{"formula": "NiPd3Si4", "sg": "P2_1/m", "case": "(012) surface, spin polarization neglected", "xc": "r2SCAN", "surface energy per unit area [J/m^2]": 1.29}